DFT results

Q: What does DFT (r2SCAN) give for Cu₃CaLi₄F₁₂ in Im3̄?
A: The energy difference from the first conduction band to the next with the same spin is 0.00 eV, the opposite-spin CB edge relative to the overall CB minimum is 3.31 eV, the hole eff. mass is 32 m0, the DOS effective mass m*_DOS (holes) is 20 m0, the hole effective density of states (Nv) at 300 K is 2.3e+21 cm^-3 and the spacing between the uppermost valence band and the next one of like spin is 0.00 eV.

Task: estimate the r2SCAN+U result for NiCeTlF₆ in P3̄1c.
Answer: energy difference from the first conduction band to the next with the same spin 0.00 eV, opposite-spin CB edge relative to the overall CB minimum 0.04 eV, DOS effective mass m*_DOS (holes) 35 m0, hole effective density of states (Nv) at 300 K 5.1e+21 cm^-3, spacing between the uppermost valence band and the next one of like spin 0.00 eV and splitting between the highest spin-up and highest spin-down valence states 2.66 eV

Q: What does r2SCAN+U give for FeTlNa₂F₆ in R3?
A: The energy difference from the first conduction band to the next with the same spin is 0.00 eV, the hole eff. mass is 7.2 m0, the DOS effective mass m*_DOS (holes) is 6.5 m0, the hole effective density of states (Nv) at 300 K is 4.2e+20 cm^-3 and the spacing between the uppermost valence band and the next one of like spin is 0.01 eV.

Task: estimate the DFT (r2SCAN) result for NaGd(SO4)2·H2O in P3221.
Answer: energy difference from the first conduction band to the next with the same spin 0.00 eV, opposite-spin CB edge relative to the overall CB minimum 1.90 eV, hole eff. mass 11 m0, DOS effective mass m*_DOS (holes) 13 m0, hole effective density of states (Nv) at 300 K 1.2e+21 cm^-3 and spacing between the uppermost valence band and the next one of like spin 0.00 eV

Q: What does r2SCAN+U give for UNaKF₆ in P3̄?
A: The energy difference from the first conduction band to the next with the same spin is 0.00 eV, the DOS effective mass m*_DOS (holes) is 39 m0, the hole effective density of states (Nv) at 300 K is 6e+21 cm^-3 and the spacing between the uppermost valence band and the next one of like spin is 0.11 eV.

Q: What does r2SCAN+U give for Fe₂Ba₂CsF₁₁ in I4/mmm?
A: The energy difference from the first conduction band to the next with the same spin is 0.00 eV, the hole eff. mass is 10 m0, the DOS effective mass m*_DOS (holes) is 9.7 m0, the hole effective density of states (Nv) at 300 K is 7.6e+20 cm^-3 and the spacing between the uppermost valence band and the next one of like spin is 0.25 eV.